Calculated properties

- SrPdO3 (space group C2/m): WC computed band gap 1.34 eV
- KCuCl2 (space group I-42d), biaxial ε_∥ = -1.5%, (001) plane: r2SCAN meta-GGA volume 23.9 Å³/atom